{"compound": "InGaZnO4", "space_group": "P2/m", "system": "S on O's site, Ga and Zn ordered in rows, charge +1, spin 1/2, on the O site with 2 Ga and 2 Zn at a mean 2.03 Å, about Cs symmetry, nucleus: In with 6 O at 2.14 to 2.24 Å, 4.64 Å from the atom with the most spin, mean of 2 alike", "method": "HSE06", "remark": "this charge is never the stable one", "¹¹⁵In nuclear quadrupole coupling constant [MHz]": 201, "quadrupolar asymmetry parameter ηQ": 0.51, "Voronoi spin population of the atom [electrons]": 0.000, "local s-channel spin population (PAW-sphere projection) [electrons]": -0.001, "d-orbital spin population in the atom's PAW sphere [electrons]": 0.001}